According to r2SCAN+rVV10, a surface Hf atom (bonded to 6 O, and to O of the adsorbate; 1.5 Å below the adsorbate-free surface's top heavy atom) beside the adsorbed product of the step O-H* + Hf(MeCp)2Me(OMe) → O-Hf(MeCp)2(OMe)* + CH4 on (-111)-oriented monoclinic HfO2 after surface hydroxylation (2.3 × 10¹⁴ terminal and 2.3 × 10¹⁴ bridging OH groups/cm²) (coverage 0.76 per nm²) (remark: the product may have lower forms) has a length of the shortest hafnium–oxygen bond of 2.08 Å, a maximum Hf–O bond length of 2.25 Å and a Hf–O bond length to the adsorbate of 2.24 Å.

According to r2SCAN+rVV10, a Hf atom (bonded to 4 O, and to O of the surface) of intact adsorbed Hf(OMe)4 on Si(100)(2×1) with 0.5 ML OH and 0.5 ML H paired on each dimer, with OH confined to one side of the row (coverage 0.85 per nm²) has a length of the shortest hafnium–oxygen bond of 1.91 Å, a maximum Hf–O bond length of 2.01 Å, a hafnium–oxygen bond distance to the surface of 2.25 Å and a height relative to the topmost heavy atom of the surface before adsorption of 2.0 Å.

According to r2SCAN+rVV10, a Hf atom (in C4H12HfO4; bonded to 4 O, and to F of the surface) of reacted Hf(OMe)4 (turned into C4H12FHfO4 (with F from the slab, on Si)) on β-Si3N4(0001) with 6.0 F and 6.0 NH per nm² (coverage 0.67 per nm²) (remark: other products may be lower) has a length of the shortest hafnium–oxygen bond of 1.91 Å, a maximum Hf–O bond length of 2.37 Å, a hafnium–fluorine bond distance to the surface of 2.00 Å and a height relative to the topmost heavy atom of the surface before adsorption of 2.0 Å.

According to r2SCAN+rVV10, a Hf atom (bonded to 4 O, and to 3 O of the surface) of intact adsorbed Hf(OMe)4 on amorphous Al2O3 with 7.2 OH groups/nm² (coverage 0.90 per nm²) (remark: one small patch, and a learned potential made the glass; the surface is metastable, as it has a lower form; partly dissociated, with a bond stretched by over 18%; a bond of the surface opens) has a length of the shortest hafnium–oxygen bond of 1.94 Å, a maximum Hf–O bond length of 2.33 Å, a shortest Hf–O_surf bond distance of 2.19 Å, a maximum Hf–O bond distance to the substrate of 2.37 Å and a height relative to the topmost heavy atom of the surface before adsorption of -0.1 Å.